Computed values

r2SCAN gives IrIn6 [#123] (+3% biaxial strain in the (110) plane) (remark: doubtful) an energy difference ΔE with respect to the unstrained lattice of 6.952 meV atom⁻¹.
EAM (force field) predicts that B2 AuMg (+2.25% biaxial strain in the (001) plane) has an energy difference ΔE with respect to the unstrained lattice of -2.863 meV atom⁻¹ and an average in-plane stress (tensile positive) of -0.964 GPa.
rigid-ion Morse (force field) gives rutile SnO2 (-2% uniaxial strain along [001]) an energy difference ΔE with respect to the unstrained lattice of 5.432 meV atom⁻¹ and a uniaxial stress (tension positive) of -7.313 GPa.
PBEsol predicts that Ca2SF2 [P-3m1] (+1.5% shear strain between [0001] and [1-100]) has an energy difference ΔE with respect to the unstrained lattice of 0.591 meV atom⁻¹ and a shearing stress of 0.745 GPa.
r2SCAN gives Na4H2O2BrCl [Pm] (-3% uniaxial strain along [010]) an energy difference ΔE with respect to the unstrained lattice of 2.918 meV atom⁻¹ and a uniaxial stress (tension positive) of -1.987 GPa.
r2SCAN predicts that YSc3O8 [#8] (+1.6% biaxial strain in the (010) plane) has an energy difference ΔE with respect to the unstrained lattice of 4.860 meV atom⁻¹ and an average in-plane stress (tensile positive) of 4.409 GPa.
PET-OMAD-S (machine-learned potential) gives rock-salt YN [Fm-3m] (+3% uniaxial strain along [001], other dimensions held) an energy difference ΔE with respect to the unstrained lattice of 11.62 meV atom⁻¹ and a uniaxial stress (tension positive) of 8.204 GPa.
r2SCAN+SOC predicts that CsYSnCl6 [P312] (-0.75% biaxial strain in the (0001) plane) has an energy difference ΔE with respect to the unstrained lattice of 0.329 meV atom⁻¹ and an average in-plane stress (tensile positive) of -0.187 GPa.
r2SCAN+rVV10 gives Ge3Si6C [#8] (+1.5% uniaxial strain along [001]) an energy difference ΔE with respect to the unstrained lattice of 2.722 meV atom⁻¹ and a uniaxial stress (tension positive) of 3.103 GPa.
PBEsol predicts that InGa2AlSb4 [#38] (-1% biaxial strain in the (100) plane) has an energy difference ΔE with respect to the unstrained lattice of 1.873 meV atom⁻¹ and an average in-plane stress (tensile positive) of -1.011 GPa.
r2SCAN gives MgZn3O4 [#215] (-4.5% uniaxial strain along [001]) an energy difference ΔE with respect to the unstrained lattice of 3.963 meV atom⁻¹ and a uniaxial stress (tension positive) of -2.070 GPa.
r2SCAN gives ScGaAl2N4 [#111] (-4.5% uniaxial strain along [001], other dimensions held) an energy difference ΔE with respect to the unstrained lattice of 19.54 meV atom⁻¹ and a uniaxial stress (tension positive) of -11.75 GPa.
LDA predicts that GaAl2As2Sb [#44] (+1.2% biaxial strain in the (010) plane) has an energy difference ΔE with respect to the unstrained lattice of 2.815 meV atom⁻¹ and an average in-plane stress (tensile positive) of 1.667 GPa.
r2SCAN gives Mg2STe [P3m1] (+0.75% biaxial strain in the (0001) plane) an energy difference ΔE with respect to the unstrained lattice of 0.744 meV atom⁻¹ and an average in-plane stress (tensile positive) of 0.583 GPa.
LDA predicts that K3InBr4 [I4/mmm] (+3.6% biaxial strain in the (001) plane) has an energy difference ΔE with respect to the unstrained lattice of 13.24 meV atom⁻¹ and an average in-plane stress (tensile positive) of 1.620 GPa.
r2SCAN gives 15R-ZnS [R3m] (+1.2% uniaxial strain along [11-20]) an energy difference ΔE with respect to the unstrained lattice of 0.833 meV atom⁻¹ and a uniaxial stress (tension positive) of 1.133 GPa.